Within optB88-vdW, yttrium thiophosphate (YPS4) (I-4) is found to have a hole mass (harmonic mean over directions) of 0.673 m_e.
Within r2SCAN meta-GGA, zinc blende Si0.5Ge0.5 ((001) biaxial strain, ε = -1%) is found to have a hole mass (harmonic mean over directions) of 0.160 m_e, an energy relative to the unstrained cell of 2.235 meV/atom and a mean in-plane stress, positive in tension of -1.696 GPa.
Within DFT (PBEsol), antifluorite lithium selenide is found to have a hole mass (harmonic mean over directions) of 0.558 m_e, a shear modulus (Hill average) of 27.11 GPa, a Young's modulus (Hill average) of 64.86 GPa, an elastic constant C11 of 68.92 GPa and an elastic constant C12 of 18.92 GPa.
Within DFT-LDA, Rb3NbO8 (I-42m) (remark: doubtful) is found to have a hole mass (harmonic mean over directions) of 3.518 m_e.